At the DFT-r2SCAN level, the neutral Ga vacancy (V_Ga) (4-fold site) in Al₄Ga₃Ba₂Ge (space group #115) (40-site supercell, all Δμ = 0 relative to the elemental phases) shows a defect formation energy of 1.1 eV.